DFT results

crystal, space group, functional, average distance from the Se site to its 6 nearest neighbors [Å]
KNaScSe4Y, "P2/m, no. 10", r²SCAN, 2.992